Calculated properties

Task: estimate the r²SCAN result for the (112) tetragonal Sr-Cu-Al compound SrCu₂Al₉ surface (I4₁/amd).
Answer: surface formation energy 0.84 J/m²

Task: estimate the r²SCAN result for cubic Hf₄BN₃ (Pm3̄m).
Answer: Wulff shape elongation 1, ECS flatness 1, dominant facet family's share of the equilibrium crystal shape (ECS) area 100 %, area-weighted mean surface energy from the Wulff construction 1.68 J/m², E_f of a 5 nm nanoparticle -1.477 eV atom⁻¹ and equilibrium morphology sphericity 0.81

Q: What does r²SCAN give for hexagonal Sc-Au-In compound ScAuIn (P6̄2m)?
A: The mean atomic volume is 20.4 Å^3/atom.

Task: estimate the r2SCAN+rVV10 result for NaLi2AsO4 (Pmn21).
Answer: electron DOS mass 0.52 m₀, m*_DOS,h 4.77 m₀, closest approach in energy of the next band to the lowest conduction band in the vicinity of the CBM 1.97 eV, minimum directional electron effective mass 0.51 m₀, heaviest principal electron mass 0.55 m₀ and magnitude of the exchange splitting of the conduction band edge 0.00 eV

Q: What does HSE06, as a correction to r2SCAN+rVV10 give for the (001) surface of ZrSnF6 (P2/c)?
A: The E_vac − E_VBM (HSE06) is 8.47 eV and the HSE06 electron affinity is 3.41 eV.

Q: What does r²SCAN give for monoclinic Ba-Sr-Ca compound Ba₂Sr₅Ca₅ (C2/m)?
A: The K0 is 13 GPa.

Task: estimate the G0W0 from r2SCAN result for Bi2WO6 (Aea2) (against: GaAs).
Answer: theoretical QP gap at the G0W0 level 3.43 eV

Q: What does r2SCAN+rVV10, against HSE06's band edges give for Co_{Si} in monoclinic Ag₂CdSiSe₃S (Cm)?
A: The EC − ED is 1.48 eV, the acceptor charge transition level referenced to the VBM is 0.55 eV, the distance of the deepest charge transition level from the closer band edge is 0.55 eV, the defect PL peak position is 0.86 eV and the classical barrier for nonradiative carrier capture is 1.72 eV.

Q: What does RPBE give for the (112̄0) trigonal iron cobalt germanide Fe₃Co₄Ge₂ surface (P3̄m1)?
A: The surface formation energy is 1.57 J/m².

Q: What does HSE06 give for Sr3Ta2O8 (I41/a)?
A: The net magnetic moment μ is 0.00 Bohr magnetons per atom.

Q: What does r²SCAN give for the (331) cubic ordered In₀.₁₂₅Ga₀.₈₇₅As surface (F4̄3m) (remark: may be polar)?
A: The surface formation energy is 0.87 J/m².

Task: estimate the r²SCAN result for UFe2Si2 (I4/mmm).
Answer: mean atomic volume 15.6 Å^3/atom